Sc4ZrN5 [Immm] was studied in r²SCAN, where its magnetic moment equals 0.00 μB per atom.

Within r²SCAN, Sr3Mg4ON4 [C2/m] is found to have a magnetic moment of 0.00 μB per atom.

famatinite Cu3SbS4 [I-42m] was studied in HSE06+D3, where its magnetic moment equals 0.00 μB per atom.

Within HSE06, LuWO5 [C2/c] (remark: the magnetic order is undecided) is found to have a magnetic moment of 0.14 μB per atom.